DFT results

| Formula | Space group | Functional | Result |
|---|---|---|---|
| Li$_{4}$FeSbPo$_{2}$O$_{12}$ | P1 | r2SCAN shifted to the HSE06 gap | n(0) 2.49; ε$_{inf}$ 6.21; real refractive index (589 nm) 3.36; long-wavelength Δn 0.135; 589 nm birefringence 0.527; direct absorption onset at α = 1 μm⁻¹ 1.92 eV |
| C$_{17}$H$_{19}$MnO$_{2}$ | P-1 | r2SCAN+rVV10 shifted to the HSE06 gap | n(0) 1.78; ε$_{inf}$ 3.18; real refractive index (589 nm) 1.82; long-wavelength Δn 0.064; 589 nm birefringence 0.085; Abbe number (ν$_{d}$) 28 |
| CuCdRhF$_{6}$ | P4$_{2}$nm | r2SCAN shifted to the HSE06 gap | n(0) 2.37; ε$_{inf}$ 5.61; real refractive index (589 nm) 2.06; long-wavelength Δn 0.084; 589 nm birefringence 0.459; direct absorption onset at α = 1 μm⁻¹ 1.58 eV |
| TlUS$_{3}$ | Pm-3m | r2SCAN+rVV10 shifted to the HSE06 gap | n(0) 2.99; ε$_{inf}$ 8.97; real refractive index (589 nm) 3.04; direct absorption onset at α = 1 μm⁻¹ 1.63 eV; calculated blueshift of the absorption onset from the bandgap 0.00 eV; direct absorption onset at α = 10 μm⁻¹ 1.71 eV |